DFT results

[r²SCAN+rVV10//rev-vdW-DF2] surface reaction CH3C(CH2)(O)C(CH)CH2* + O* ⟶ CH3C(CH)(O)C(CH)CH2* + OH* on the Ru(10-11) slab (remark: not checked against measurements): reaction energy at infinite separation of the adsorbed species = 0.56 eV